First-principles data

[DFT (r2SCAN)] amorphous InGaZnO4 (cooled at 3 K/ps), Ga atom (bonded to 5 O at 1.83 to 2.15 Å), defect-free, quenched sample 1 (remark: such values missed their lab check; a learned potential made the glass): NQCC C_Q for Ga-71 = 9.3 MHz, EFG tensor asymmetry = 0.62